Calculated properties

Within r2SCAN molecular dynamics, the recoil ejection of Mo from the surface of initially clean Mo(110) with 1.2 N atoms added per nm² (surface-normal outward recoil, Er = 9.643 eV, Mo with 10 Mo-Mo / 1 Mo-N bonds to the surface, 1.10 Å below the topmost atom, lateral cell 0.84 nm², 0 K, one trajectory) is found to have a normal kinetic energy of the Mo atom at 109.72 fs of 1.81 eV, a normal kinetic energy of the Mo atom at 137.79 fs of 1.09 eV, a normal kinetic energy of the Mo atom at 177.09 fs of 0.53 eV and a normal kinetic energy of the Mo atom at 233.23 fs of 0.35 eV.